Simulation summary

According to r²SCAN, the ordered Mg0.75Zn0.25O (11-20) surface (R-3m) (6.0-Å-thick slab) has an electron affinity of 2.94 eV.
At the GGA-PBEsol level, the monoclinic NaOH (010) surface (5.1-Å-thick slab) shows an electron affinity of 1.71 eV.